crystal, space group, theory, volume [Å³ per atom]
Au5InBi, P4/mmm, r²SCAN, 21.0